First-principles data

* hydroxylated monoclinic HfO2(001), with 7.6 bridging OH per nm², surface Hf atom (bonded to 7 O, and to N of the adsorbate; 1.3 Å below the adsorbate-free surface's top heavy atom) beside intact adsorbed N2H4, coverage 0.95 per nm²: r2SCAN on r2SCAN+rVV10 geometries ground-state QTAIM charge of Hf 2.66 e, Bader atomic charge q(Hf) in the core-hole final state, hole charge counted 2.79 e